Simulation summary

At the DFT-r2SCAN level, Co3HgZn2Zr3 (space group Amm2) (remark: doubtful) shows a Debye temperature (elastic) of 300.8 K.

At the DFT-PBEsol level, the neutral titanium vacancy (V_Ti) (site 1 of 2) in ScTi3 (space group Pmmn) (32-site supercell) shows a N(E) within ~0.4 eV of EF of 1.358 states/eV per atom.